Calculations on a substitutionally disordered alloy of LaIn₀.₅Y₀.₅O₃ (Pnma) with r²SCAN yield a mixing enthalpy ΔH_mix of 4.8 meV/atom, an alloy interaction parameter of 0.096 eV per shared site, a volumetric mass density of 6.54 g/cm³ and a deviation from Vegard's law, (V − V_Vegard)/V_Vegard of 0.0 %.
Calculations on the (0 1 1) surface plane of BaSnS₃ (Pnma) (terminated by Ba over S, from the bulk band edges) with r²SCAN+rVV10 yield a CBM depth below vacuum of 4.11 eV.
With HSE, we obtain for a Te vacancy in BaP₄Te₂ (Pnma) (direct coordinates 0.44 0.25 0.44, Wyckoff symbol 4c) a charge-state transition level (+1/0) referenced to the VBM of 0.16 eV, a charge-state transition level (+1/0) under the CBM of 1.55 eV, a charge-state transition level (0/-2) referenced to the VBM of 1.42 eV and a charge-state transition level (0/-2) under the CBM of 0.28 eV.
With HSE, we obtain for the (0 0 1) surface plane of CoGeS (P2₁/c) (terminated by Ge over S, from the bulk band edges) a CBM depth below vacuum of 4.44 eV.
Calculations on Y on Sr's site in KSrCoH6 (F-43m) with r²SCAN with HSE06 band edges (remark: further charges may be stable) yield a number of unpaired electrons (q = +1) of 0.00 and a number of unpaired electrons (q = 0) of 1.
Calculations on the (1 0 0) surface plane of Ti₃Te (I4̄) (terminated by Ti over Te) with r²SCAN yield a displacement of surface titanium atoms away from the middle of the slab of -0.43 Å.
Calculations on Se at infinite dilution in Ru₅Si₃ (Pbam) with r²SCAN (remark: it replaces Si) yield a solution energy E_sol at solute saturation of 1.19 eV and a volume change of 4.0 Å³ per solute atom.
With r²SCAN, we obtain for a substitutionally disordered alloy of Ni₀.₂₆₇Fe₀.₇₃₃B (Cmcm) an average Fe–B nearest-neighbor distance of 2.15 Å and an average Ni–B nearest-neighbor distance of 2.15 Å.
Calculations on the (1 1 0) surface plane of Ca₆ZrSe₈ (Fm3̄m) (terminated by half a layer of Se over half a layer of Ca, half a layer of Se and Ca₂ZrSe₄) with r²SCAN+rVV10 yield a displacement of surface selenium atoms away from the middle of the slab of 0.05 Å.
With r²SCAN with HSE06 band edges, we obtain for F substituting for O in BaV₂TeO₈ (P2₁/c) (4e (0.37, 0.54, 0.95)) a number of unpaired electrons (q = +1) of 0.00 and a number of unpaired electrons (q = 0) of 1.
Calculations on the (0 1 0) surface plane of Ag₂TeS₃ (Cmc2₁) (terminated by S over Te and Ag₂S₂, from the bulk band edges) with r²SCAN+rVV10 yield a CBM depth below vacuum of 3.80 eV.
With r²SCAN, we obtain for the (213̄1) surface plane of willemite (Zn₂SiO₄) (terminated by Zn over Zn and 3 O) an offset of occupied surface levels above the VB edge of 0.63 eV and a scalar surface stress ½ Tr f (positive if tensile) of -0.2 N/m.
Calculations on O substituting for N in Zn₃WN₄ (Pmn2₁) (2a site (0, 0.83, 0.15), in equilibrium with the host's decomposition products) with r²SCAN with HSE06 band edges yield a defect formation enthalpy with the Fermi energy at midgap of 0.17 eV.
Calculations on the (0 0 1) surface plane of NH₄V(NH₃)O(PO₄) (P2₁) (terminated by H over H, N and H, from the bulk band edges) with HSE yield a CBM depth below vacuum of 0.62 eV.
With r²SCAN, we obtain for the (0 0 1) surface plane of Ti₂CrPt (P4/mmm) (terminated by Ti over Cr and, on the other side, terminated by Pt over Ti) a mean E_surf of 2.25 J m-2 and a mean direction-averaged surface stress (tensile positive) of 1.9 N/m.
Calculations on an O vacancy in Tb₃WO₆(BO₃) (P6₃) (direct coordinates 0.2 0.73 0.67, Wyckoff symbol 6c) with HSE (remark: further charges may be stable; 4f levels left out) yield a charge-state transition level (+2/+1) referenced to the VBM of 3.58 eV, a charge-state transition level (+2/+1) under the CBM of 1.28 eV, a charge-state transition level (+1/0) referenced to the VBM of 3.76 eV and a charge-state transition level (+1/0) under the CBM of 1.10 eV.